La2Zn3InAl4 (Amm2) by PBEsol => θ_D from the mean sound velocity 328.4 K
In3PAsSb (C222) by PET-OMat-S (machine-learned potential) => θ_D from the mean sound velocity 230.5 K
Ag2BiGaO4 (P-3m1) by PBEsol => θ_D from the mean sound velocity 244.6 K
Rb3KI8 (Cm) by r2SCAN => θ_D from the mean sound velocity 76.88 K
Si3SnO6 (R-3m) by PBEsol => θ_D from the mean sound velocity 611.7 K
BeCd2HgSe4 (Pmm2) by PBEsol => θ_D from the mean sound velocity 202.7 K
Rh3Sb (I4/mmm) by PBEsol => θ_D from the mean sound velocity 338.9 K
Al4PAs3 (Amm2) by PET-OMAD-S (machine-learned potential) => θ_D from the mean sound velocity 390.2 K